DFT results

## formation of Al(CH3)2* and Cl* from Al(CH3)2Cl* on the Al/Sc-terminated Al3Sc(111) slab at an initial coverage of 10.3 Sc* per nm², cell cross-section 1.16 nm^2
r²SCAN+rVV10//rev-vdW-DF2 results
remark: the same calculation in rev-vdW-DF2 missed its lab check on clean surfaces' barriers; may include the slab's own magnetism; no saddle was found on the path
barrier along the proposed path, relative to the gas-phase reactant: -3.02 eV

## MoCl4(ads) → MoCl3(ads) + Cl(ads) on tetragonal MoSi2(112) (Si termination, Cl precoverage 8.1 nm⁻²), cell cross-section 1.24 nm^2
RPBE//rev-vdW-DF2 results
remark: the layer has a lower arrangement that the search missed; the surface itself rearranges; may include a further rebuilding of the surface; no saddle, and the path may rise further
barrier along the proposed path, relative to the gas-phase reactant: 4.38 eV